First-principles data

YbIr3B2 (space group P6/mmm)
functional: r2SCAN
NN Ir–B separation: 2.18 Å
smallest ytterbium–ytterbium separation d_min: 2.93 Å

GdMo4C4 (space group I4/m)
functional: r2SCAN
NN Mo–C separation: 2.04 Å
NN Gd–C separation: 2.68 Å

MgNi3B2 (space group P6422)
functional: r2SCAN
smallest boron–boron separation d_min: 1.90 Å
NN Ni–B separation: 1.99 Å
NN Mg–B separation: 2.60 Å

K2RaMnV2O8 (space group P-3m1)
functional: r2SCAN+U
NN V–O separation: 1.68 Å
NN Mn–O separation: 2.17 Å
NN K–O separation: 2.62 Å
NN Ra–O separation: 2.91 Å

HfSe (space group P63/mmc)
functional: r2SCAN
NN Hf–Se separation: 2.73 Å

Zr2Au3Al (space group Fmmm)
functional: r2SCAN
NN Au–Al separation: 2.57 Å
smallest zirconium–zirconium separation d_min: 2.89 Å

LiAuNpTe3 (space group Cmcm)
functional: r2SCAN+rVV10
NN Au–Te separation: 2.75 Å
NN Li–Au separation: 2.98 Å
NN Np–Te separation: 3.10 Å

CsMnNpS3 (space group P21/m)
functional: r2SCAN+rVV10
NN Mn–S separation: 2.34 Å
NN Np–S separation: 2.76 Å
NN Cs–S separation: 3.51 Å

SrMg5Pd2 (space group Immm)
functional: r2SCAN
NN Mg–Pd separation: 2.60 Å
NN Sr–Pd separation: 3.36 Å

TcO2F3 (space group P-1)
functional: r2SCAN+rVV10
NN Tc–O separation: 1.65 Å
NN Tc–F separation: 1.83 Å

Zr2Nb3Fe (space group R-3m)
functional: r2SCAN
NN Nb–Fe separation: 2.67 Å
NN Zr–Nb separation: 3.11 Å

K3InC12O12F18 (space group P-3)
functional: r2SCAN
NN C–O separation: 1.22 Å
NN C–F separation: 1.34 Å
NN In–O separation: 2.17 Å
NN K–O separation: 2.66 Å

YMg5Pd (space group Cmcm)
functional: r2SCAN
NN Mg–Pd separation: 2.69 Å
NN Y–Pd separation: 2.87 Å
smallest magnesium–magnesium separation d_min: 3.01 Å

Tl2PbHgI6 (space group P1)
functional: r2SCAN+rVV10
NN Hg–I separation: 2.82 Å
NN Pb–I separation: 3.02 Å
NN Tl–I separation: 3.41 Å

CsCePo2 (space group R-3m)
functional: r2SCAN+rVV10
NN Ce–Po separation: 3.29 Å
NN Cs–Po separation: 3.87 Å

Cs2(HF)(HF2)Cl (space group Fmm2)
functional: r2SCAN
NN H–F separation: 1.00 Å
NN H–Cl separation: 1.74 Å
NN Cs–F separation: 3.10 Å

CrMn2InN (space group P4/mmm)
functional: r2SCAN
NN Cr–N separation: 2.02 Å
NN Mn–N separation: 2.04 Å
NN Mn–In separation: 2.87 Å

Co3Ni5 (space group Pmm2)
functional: r2SCAN
smallest cobalt–cobalt separation d_min: 2.44 Å
NN Co–Ni separation: 2.45 Å
smallest nickel–nickel separation d_min: 2.45 Å

CdMnPtO6 (space group P-31c)
functional: r2SCAN
NN Mn–O separation: 1.88 Å
NN Pt–O separation: 1.95 Å
NN Cd–O separation: 2.28 Å

C18H12Dy2O14 (space group P-1)
functional: r2SCAN+rVV10
NN H–O separation: 0.98 Å
NN H–C separation: 1.08 Å
NN C–O separation: 1.25 Å
smallest carbon–carbon separation d_min: 1.38 Å
NN Dy–O separation: 2.23 Å

La2Pd12Sb7 (space group P-3)
functional: r2SCAN
NN Pd–Sb separation: 2.62 Å
NN La–Sb separation: 3.37 Å

Sr2InTeO6 (space group P21/c)
functional: r2SCAN
NN Te–O separation: 2.03 Å
NN In–O separation: 2.17 Å
NN Sr–O separation: 2.53 Å

TlCuAsO4 (space group C2/c)
functional: r2SCAN+U
NN As–O separation: 1.66 Å
NN Cu–O separation: 1.91 Å
NN Tl–O separation: 2.56 Å

Sc2PtSn (space group P21/m)
functional: r2SCAN
NN Sc–Pt separation: 2.76 Å
NN Pt–Sn separation: 2.87 Å